{"formula": "CaPd4Zn2In", "sg": "R-3m", "xc": "r2SCAN meta-GGA", "Zn NQCC (absolute value) [MHz]": 1.24, "highest ν_NQR(Zn) [MHz]": 0.372, "principal component of the electric field gradient at the indium site [×10²¹ V/m²]": -3.55, "asymmetry parameter of the electric field gradient at In": 0.00, "In NQCC (absolute value) [MHz]": 66.2, "highest ν_NQR(In) [MHz]": 11.0}